1. Au2 Cu2 Sn5 (space group R3m, #160): r2SCAN+rVV10, from the optical spectrum free-carrier plasma energy 7.67 eV
2. Mg2AgGe (space group Fm-3m): r2SCAN, from the optical spectrum free-carrier plasma energy 7.48 eV
3. MoS4 (molybdenum tetrasulfide) (space group R-3, #148): r2SCAN, from the optical spectrum free-carrier plasma energy 1.90 eV
4. Te2 Y1 (space group P4/nmm, #129): r2SCAN, from the optical spectrum free-carrier plasma energy 5.03 eV